Calculated properties

otherwise H-terminated Si₀.₂₅Ge₀.₇₅(001)-(2×1), reaction Cl* + H* → HCl(g) (recombinative desorption) at neighbouring atoms of two dimers in one row (Si-Cl and Si-H), 2.51 nm² cell
functional: transition-state theory on r²SCAN+rVV10
remark: this method missed its lab check on barriers; a lower path may exist; one random arrangement of the alloy; the products lie above the transition state
base-10 logarithm of the barrier-crossing rate constant in s⁻¹ at 300 °C: -12.3
base-10 logarithm of the barrier-crossing rate constant in s⁻¹ at 400 °C: -8.3
base-10 logarithm of the barrier-crossing rate constant in s⁻¹ at 500 °C: -5.4

hydroxyl-terminated hexagonal La₂O₃(0001) with a surface OH density of 10.0 nm⁻², reaction O-H* + AlMe3 → O-AlMe2* + CH4 (first ligand exchange), 1.20 nm² cell
functional: transition-state theory on HSE06-D3(BJ)//r²SCAN+rVV10
remark: r2SCAN+rVV10 missed its lab check on barriers
log10 of the rate coefficient in s⁻¹ for crossing the barrier out of the adsorbed state at 100 °C: 3.0
log10 of the rate coefficient in s⁻¹ for crossing the barrier out of the adsorbed state at 200 °C: 5.0
log10 of the rate coefficient in s⁻¹ for crossing the barrier out of the adsorbed state at 300 °C: 6.3
log10 of the rate coefficient in s⁻¹ for crossing the barrier out of the adsorbed state at 400 °C: 7.2

F-terminated Ge(110) with one F per top-layer Ge atom, etch step (*Ge)GeF3 + Br(g) → *Ge• + GeBrF3(g) (Br• breaking the last Ge-Ge back bond; once the site has reacted with 2 F2), 1.36 nm² cell
functional: transition-state theory on HSE06-D3(BJ)//r²SCAN+rVV10 with a ωB97M-V cluster correction
remark: r2SCAN+rVV10 missed its lab check on barriers; semilocal DFT tends to lower or remove radicals' barriers
log10 of the unimolecular rate constant in s⁻¹ at 25 °C, adsorbed state to transition state: 5.5
log10 of the unimolecular rate constant in s⁻¹ at 250 °C, adsorbed state to transition state: 8.4

hydroxylated α-Al2O3(0001), with 15.3 bridging OH per nm², reaction O-H* + [Cu(iPr-amd)]2 → O-Cu2(iPr-amd)* + HiPr-amd (first ligand exchange; iPr-amd = N,N'-diisopropylacetamidinato), 1.37 nm² cell
functional: transition-state theory on r²SCAN+rVV10
remark: this method missed its lab check on barriers; the products lie above the transition state
log10 of the rate coefficient in s⁻¹ for crossing the barrier out of the adsorbed state at 100 °C: -7.9
log10 of the rate coefficient in s⁻¹ for crossing the barrier out of the adsorbed state at 200 °C: -3.6
log10 of the rate coefficient in s⁻¹ for crossing the barrier out of the adsorbed state at 300 °C: -0.8
log10 of the rate coefficient in s⁻¹ for crossing the barrier out of the adsorbed state at 400 °C: 1.2

bare cubic TaN(100), distorted, reaction MoO2Cl2 → MoO2Cl* + Cl* (dissociative adsorption), 1.54 nm² cell
functional: transition-state theory on r²SCAN+rVV10
remark: this method missed its lab check on barriers; its electronic state is in doubt; other bonds change too; the ideal slab's distortion is peculiar to this cell; the saddle may be that of another motion
log10 of the rate coefficient in s⁻¹ for crossing the barrier out of the adsorbed state at 100 °C: -1.4
log10 of the rate coefficient in s⁻¹ for crossing the barrier out of the adsorbed state at 200 °C: 1.5
log10 of the rate coefficient in s⁻¹ for crossing the barrier out of the adsorbed state at 300 °C: 3.5
log10 of the rate coefficient in s⁻¹ for crossing the barrier out of the adsorbed state at 400 °C: 4.8

hydroxylated (111) surface of bixbyite-type In₂O₃, bearing 3.4 bridging OH groups per square nanometre, reaction O-H* + Si2Cl6 → O-Si(SiCl3)Cl2* + HCl (first ligand exchange; SiCl3 = trichlorosilyl), 1.78 nm² cell
functional: transition-state theory on rev-vdW-DF2//r²SCAN+rVV10
remark: r2SCAN+rVV10 missed its lab check on barriers; a more strongly bound state lies off this path; other bonds change too
log10 of the rate coefficient in s⁻¹ for crossing the barrier out of the adsorbed state at 100 °C: 6.4
log10 of the rate coefficient in s⁻¹ for crossing the barrier out of the adsorbed state at 200 °C: 7.6
log10 of the rate coefficient in s⁻¹ for crossing the barrier out of the adsorbed state at 300 °C: 8.3
log10 of the rate coefficient in s⁻¹ for crossing the barrier out of the adsorbed state at 400 °C: 8.8

pristine wurtzite ZnO(101̄0), reaction Si2Cl6 → SiCl3* + SiCl3* (dissociative adsorption; SiCl3 = trichlorosilyl), 1.34 nm² cell
functional: transition-state theory on rev-vdW-DF2//r²SCAN+rVV10
remark: r2SCAN+rVV10 missed its lab check on barriers
log10 of the rate coefficient in s⁻¹ for crossing the barrier out of the adsorbed state at 100 °C: 8.5
log10 of the rate coefficient in s⁻¹ for crossing the barrier out of the adsorbed state at 200 °C: 9.4
log10 of the rate coefficient in s⁻¹ for crossing the barrier out of the adsorbed state at 300 °C: 9.9
log10 of the rate coefficient in s⁻¹ for crossing the barrier out of the adsorbed state at 400 °C: 10.3

otherwise clean GaAs(110), reaction C2H5* + H* → C2H6(g) (recombinative desorption) at two top atoms that face each other across a trough (Ga-C2H5 and As-H), 1.35 nm² cell
functional: transition-state theory on ωB97M-V//r²SCAN+rVV10
remark: r2SCAN+rVV10 missed its lab check on barriers
base-10 logarithm of the barrier-crossing rate constant in s⁻¹ at 400 °C: 2.8
base-10 logarithm of the barrier-crossing rate constant in s⁻¹ at 550 °C: 4.6
base-10 logarithm of the barrier-crossing rate constant in s⁻¹ at 700 °C: 5.9

hydroxylated rutile SnO₂(110) with 4.7 on-top OH and 4.7 bridging OH per square nanometre, reaction O-InMe(dmp)* + H2O → O-In(OH)(dmp)* + CH4 (co-reactant's ligand exchange; following O-H* + InMe2(dmp) → O-InMe(dmp)* + CH4; the grafted In is bonded to two OH of the surface; dmp = 3-dimethylaminopropyl), 1.29 nm² cell
functional: transition-state theory on rev-vdW-DF2//r²SCAN+rVV10
remark: r2SCAN+rVV10 missed its lab check on barriers; a higher saddle may lie on the way; a lower path may exist; sensitive to the slab's thickness
log10 of the rate coefficient in s⁻¹ for crossing the barrier out of the adsorbed state at 300 °C: 0.2
log10 of the rate coefficient in s⁻¹ for crossing the barrier out of the adsorbed state at 400 °C: 2.1

α-cristobalite SiO2(101) with 4.9 single silanols per nm², etch step (*O)3Si(NH2) + HF(g) + H2O(g) → (*O)3SiF + H2O(g) + NH3(g) (HF replacing NH2, with H2O as the proton's relay), 1.63 nm² cell
functional: transition-state theory on HSE06-D3(BJ)//r²SCAN+rVV10 with a ωB97M-V cluster correction
remark: r2SCAN+rVV10 missed its lab check on barriers; a higher saddle may lie on the way; a proton is already shared or passed in the adsorbed state; other bonds change too; the products lie above the transition state
common logarithm of the rate coefficient in s⁻¹ for crossing the barrier from the adsorbed state at 25 °C: -1.9
common logarithm of the rate coefficient in s⁻¹ for crossing the barrier from the adsorbed state at 250 °C: 4.2
common logarithm of the rate coefficient in s⁻¹ for crossing the barrier from the adsorbed state at 600 °C: 7.4

clean AlN(0001)-(2×2) surface with Al adatoms, reaction N2H4(g) → NH2* + NH2* (dissociative adsorption; NH2 goes to the Al adatom and NH2 to the Al rest atom) at an adatom and the nearest rest atom (bare Al and bare Al), 1.00 nm² cell
functional: transition-state theory on r²SCAN+rVV10
remark: this method missed its lab check on barriers; an electron probably moves on adsorption; the surface has already gained unpaired spins
log10 of the rate coefficient in s⁻¹ for crossing the barrier out of the adsorbed state at 1100 °C: 11.2
log10 of the rate coefficient in s⁻¹ for crossing the barrier out of the adsorbed state at 1350 °C: 11.6
log10 of the rate coefficient in s⁻¹ for crossing the barrier out of the adsorbed state at 1600 °C: 11.9

β2(2×4) InAs (001) slab with an otherwise bare surface, reaction H* + H* → H2(g) (recombinative desorption) at a threefold atom at the trench's edge and the dimer atom that it bears (In-H and As-H), 2.96 nm² cell
functional: transition-state theory on RPBE//r²SCAN+rVV10
remark: r2SCAN+rVV10 missed its lab check on barriers
base-10 logarithm of the barrier-crossing rate constant in s⁻¹ at 400 °C: 3.6
base-10 logarithm of the barrier-crossing rate constant in s⁻¹ at 550 °C: 5.4
base-10 logarithm of the barrier-crossing rate constant in s⁻¹ at 700 °C: 6.6

bare TiN film surface, (100) orientation, reaction WF5* → WF4* + F* (further dissociation; following WF6 → WF5* + F*; the grafted W is bonded to one N of the surface), 1.16 nm² cell
functional: transition-state theory on RPBE//r²SCAN+rVV10
remark: not checked against measurements; its electronic state is in doubt
base-10 logarithm of the barrier-crossing rate constant in s⁻¹ at 100 °C: -4.5
base-10 logarithm of the barrier-crossing rate constant in s⁻¹ at 200 °C: -0.8
base-10 logarithm of the barrier-crossing rate constant in s⁻¹ at 300 °C: 1.6
base-10 logarithm of the barrier-crossing rate constant in s⁻¹ at 400 °C: 3.2

hydroxylated monoclinic HfO₂(1̄11) surface with terminal and bridging OH densities of 2.3 and 2.3 nm⁻², respectively, reaction O-H* + NiCp2 → O-Ni(C5H5)* + CpH (first ligand exchange), 1.31 nm² cell
functional: transition-state theory on ωB97M-V//r²SCAN+rVV10
remark: r2SCAN+rVV10 missed its lab check on barriers; a higher saddle may lie on the way; a spin crossing wasn't calculated; the saddle may be that of another motion
log10 of the rate constant in s⁻¹ from an intermediate at 100 °C: -5.0
log10 of the rate constant in s⁻¹ from an intermediate at 200 °C: -1.1
log10 of the rate constant in s⁻¹ from an intermediate at 300 °C: 1.5
log10 of the rate constant in s⁻¹ from an intermediate at 400 °C: 3.3

otherwise clean Si0.5Ge0.5(001)-2×1, reaction Cl* + H* → HCl(g) (recombinative desorption) at the two atoms of one dimer (Si-Cl and Si-H), 2.46 nm² cell
functional: transition-state theory on rev-vdW-DF2//r²SCAN+rVV10
remark: r2SCAN+rVV10 missed its lab check on barriers; a lower path may exist; one random arrangement of the alloy; the saddle may be that of another motion
base-10 logarithm of the barrier-crossing rate constant in s⁻¹ at 400 °C: -4.2
base-10 logarithm of the barrier-crossing rate constant in s⁻¹ at 600 °C: 0.2
base-10 logarithm of the barrier-crossing rate constant in s⁻¹ at 800 °C: 3.0
base-10 logarithm of the barrier-crossing rate constant in s⁻¹ at 1000 °C: 4.9

β-Si₃N₄(101̄0) (NH₂: 4.5 nm⁻², NH: 4.5 nm⁻²), etch step (*N)3SiF + HF(g) + NH3(g) → (*N)2SiF2 + *NH + NH3(g) (HF breaking the Si-N back bond, with NH3 as the proton's relay), 1.32 nm² cell
functional: transition-state theory on rev-vdW-DF2//r²SCAN+rVV10
remark: r2SCAN+rVV10 missed its lab check on barriers
common logarithm of the rate coefficient in s⁻¹ for crossing the barrier from the adsorbed state at 25 °C: -8.8
common logarithm of the rate coefficient in s⁻¹ for crossing the barrier from the adsorbed state at 250 °C: 0.1
common logarithm of the rate coefficient in s⁻¹ for crossing the barrier from the adsorbed state at 600 °C: 4.8

Si(001)-(2×1) with spectator H adatoms and a single P atom buried directly below the reaction site, reaction SiH2Cl2(g) → SiH2Cl* + Cl* (dissociative adsorption) at the two atoms of one dimer (bare Si and bare Si), 2.36 nm² cell
functional: transition-state theory on HSE06-D3(BJ)//r²SCAN+rVV10
remark: r2SCAN+rVV10 missed its lab check on barriers; a lower path may exist; its electronic state is in doubt
log10 of the rate coefficient in s⁻¹ for crossing the barrier out of the adsorbed state at 400 °C: 9.9

β-ZrF4(100) with one added ZrF4 unit, ligand transfer F* + AlCl(CH3)2 → Cl* + AlF(CH3)2, which hands Cl to the added Zr atom (originally bonded to 6 F), 1.54 nm² cell
functional: transition-state theory on r²SCAN+rVV10
remark: this method missed its lab check on barriers; a higher saddle may lie on the way; a lower path may exist; the products lie above the transition state; the saddle may be that of another motion
log10 of the unimolecular rate constant in s⁻¹ at 150 °C, adsorbed state to transition state: 7.9
log10 of the unimolecular rate constant in s⁻¹ at 250 °C, adsorbed state to transition state: 8.9
log10 of the unimolecular rate constant in s⁻¹ at 350 °C, adsorbed state to transition state: 9.5

H:Si(100)-2×1 with both atoms of every dimer singly terminated, reaction Si-H* + Ta(OEt)5 → Si-Ta(OEt)4* + EtOH (ligand exchange on a hydrogen-ended surface), 1.18 nm² cell
functional: transition-state theory on rev-vdW-DF2//r²SCAN+rVV10
remark: not checked against measurements; crowded by its periodic images; the products lie above the transition state
common logarithm of the rate coefficient in s⁻¹ for reaction from the adsorbed state at T = 100 °C: -0.2
common logarithm of the rate coefficient in s⁻¹ for reaction from the adsorbed state at T = 200 °C: 2.6
common logarithm of the rate coefficient in s⁻¹ for reaction from the adsorbed state at T = 300 °C: 4.4
common logarithm of the rate coefficient in s⁻¹ for reaction from the adsorbed state at T = 400 °C: 5.7

a-InGaZnO₄ surface with an areal OH density of 6.9 × 10¹⁴ cm⁻², reaction O-H* + GaCl3 → O-GaCl2* + HCl (first ligand exchange), 1.16 nm² cell
functional: transition-state theory on RPBE//r²SCAN+rVV10
remark: r2SCAN+rVV10 missed its lab check on barriers; one patch of a glass that a learned potential made
common logarithm of the rate coefficient in s⁻¹ for reaction from the adsorbed state at T = 100 °C: -3.3
common logarithm of the rate coefficient in s⁻¹ for reaction from the adsorbed state at T = 200 °C: 0.1
common logarithm of the rate coefficient in s⁻¹ for reaction from the adsorbed state at T = 300 °C: 2.3
common logarithm of the rate coefficient in s⁻¹ for reaction from the adsorbed state at T = 400 °C: 3.8

zinc-blende ZnS(110), with one H₂S for each top Zn, a third of them split into SH and H, reaction S-H* + ZnEt2 → S-ZnEt* + C2H6 (first ligand exchange), 1.22 nm² cell
functional: transition-state theory on rev-vdW-DF2//r²SCAN+rVV10
remark: r2SCAN+rVV10 missed its lab check on barriers; the reference surface relaxed to a lower form
log10 of the rate coefficient in s⁻¹ for crossing the barrier out of the adsorbed state at 100 °C: 8.9
log10 of the rate coefficient in s⁻¹ for crossing the barrier out of the adsorbed state at 200 °C: 9.6
log10 of the rate coefficient in s⁻¹ for crossing the barrier out of the adsorbed state at 300 °C: 10.1
log10 of the rate coefficient in s⁻¹ for crossing the barrier out of the adsorbed state at 400 °C: 10.4

sixfold-coordinated site on ScF₃(100), ligand transfer F* + Si(CH3)4 → CH3* + SiF(CH3)3, which hands CH3 to a top Sc atom (originally bonded to 6 F), 1.62 nm² cell
functional: transition-state theory on r²SCAN+rVV10
remark: this method missed its lab check on barriers; the products lie above the transition state
log10 of the unimolecular rate constant in s⁻¹ at 150 °C, adsorbed state to transition state: -9.6
log10 of the unimolecular rate constant in s⁻¹ at 250 °C, adsorbed state to transition state: -5.4
log10 of the unimolecular rate constant in s⁻¹ at 350 °C, adsorbed state to transition state: -2.6

clean Cu(100), reaction Ti(NMe2)4 → Ti(NMe2)3* + NMe2* (dissociative adsorption), 1.01 nm² cell
functional: transition-state theory on rev-vdW-DF2//r²SCAN+rVV10
remark: r2SCAN+rVV10 missed its lab check on barriers; crowded by its periodic images
log10 of the rate coefficient in s⁻¹ for crossing the barrier out of the adsorbed state at 100 °C: 5.8
log10 of the rate coefficient in s⁻¹ for crossing the barrier out of the adsorbed state at 200 °C: 7.2
log10 of the rate coefficient in s⁻¹ for crossing the barrier out of the adsorbed state at 300 °C: 8.2
log10 of the rate coefficient in s⁻¹ for crossing the barrier out of the adsorbed state at 400 °C: 8.9

GaF₃(011̄2) with a single extra GaF₃ formula unit, ligand transfer F* + SiCl2(CH3)2 → Cl* + SiFCl(CH3)2, which hands Cl to the added Ga atom (originally bonded to 6 F), 2.01 nm² cell
functional: transition-state theory on rev-vdW-DF2//r²SCAN+rVV10
remark: r2SCAN+rVV10 missed its lab check on barriers; a bond has opened before the start, over an unknown barrier; a higher saddle may lie on the way; the barrier may be largely the molecule's release from another site
log10 of the unimolecular rate constant in s⁻¹ at 150 °C, adsorbed state to transition state: -0.5
log10 of the unimolecular rate constant in s⁻¹ at 250 °C, adsorbed state to transition state: 2.0
log10 of the unimolecular rate constant in s⁻¹ at 350 °C, adsorbed state to transition state: 3.7